DFT results

Ni1 Sb2 Te4 [R-3m], two-dimensional crystal, 2 ML by rev-vdW-DF2 → calculated bandgap energy 0.0 eV
LaScTa2O8 [C2] by DFT (LDA) → electron band mass 1.41 m_e